Simulation summary

DFT (r2SCAN) run on triclinic gadolinium copper oxide Gd3CuO6 (P-1, triclinic) finished: nearest-neighbour Cu–O distance = 1.83 Å, nearest-neighbour Gd–O distance = 2.23 Å
DFT (r2SCAN) run on CaC2-type ytterbium dicarbide finished: NN C–C separation = 1.27 Å, nearest-neighbour Yb–C distance = 2.45 Å
DFT (r2SCAN) run on tetragonal Mo-Ni-Zn compound Mo2Ni9Zn (P4/mmm, tetragonal) finished: nearest-neighbour Mo–Ni distance = 2.49 Å, NN Ni–Ni separation = 2.52 Å, nearest-neighbour Ni–Zn distance = 2.52 Å
r2SCAN+rVV10 run on rhombohedral barium selenide Ba4Se3 (R-3m, rhombohedral) finished: nearest-neighbour Ba–Se distance = 3.25 Å